{"compound": "(N, H) co-doped anatase TiO2 (1 N_O + 1 H_i in 16 f.u.)", "system": "lowest arrangement found, stress-free, space group Pm, the ideal anatase cell's axes a ≤ b, single domain at 0 K and fixed strain", "method": "LDA", "remark": "the same calculation in r2SCAN+rVV10 missed its lab check", "secant permittivity along b between ±1 MV/cm": 52.5, "change in polarization along b on applying 1 MV/cm [μC/cm2]": 4.56, "energy storage density at 1 MV/cm along b [J/cm³]": 2.28}